Computed values

crystal & symmetry & theory & formation energy [eV/atom] \\
\hline
YTh$_2$H$_6$ & P$\bar{3}$m1, #164 & DFT-PBEsol & -0.62 \\